Computed values

At the r2SCAN-L level, UOTe (P4/nmm) (remark: doubtful) shows a N(E) within ~0.4 eV of E_F of 0.905 states/eV per atom and a degree of spin polarisation around E_F of 87.29 %.
At the rSCAN level, Cu2I4BrCl (Pm) (remark: doubtful: it includes the strain energy of another functional's geometry) shows a ΔH_f of -0.4 eV per atom.
According to vdW-DF-C09, Ba3SrMg2Si4O14 (Cm) (remark: doubtful: it includes the strain energy of another functional's geometry) has a Ba2MgSi2O7–Sr2MgSi2O7 mixing energy (P-421m endmembers as reference) of 0.559 meV/atom.
According to hybrid DFT (HSE06), Ga3Al5As7Sb (Cm) has a calculated largest gap near E_F of 1.624 eV and a calculated HOMO-LUMO energy gap ΔE_HL of 1.624 eV.